Simulation summary

Formula, System, Method, Quadrupole coupling eQVzz/h of ²⁷Al [MHz], Net spin on the atom (in its Voronoi cell) [electrons]
AlN, "Vac_Al–Zn_Al pair, charge -1, spin 3/2, about Cs symmetry, nucleus: Al with 4 N at 1.84 to 1.89 Å, 1.84 Å from the atom with the most spin, mean of 2 alike", r2SCAN on HSE06 geometries, -4.28, 0.002